Compound & Symmetry & Theory & Remark & E$_{mix}$ (ref. CdSnO$_{3}$ and MgSnO$_{3}$, both C2/m) [meV atom⁻¹] \\
\hline
monoclinic MgCdSn$_{2}$O$_{6}$ (magnesium cadmium tin oxide) & Cm & revPBE & doubtful: it includes the strain energy of another functional's geometry & 10.34 \\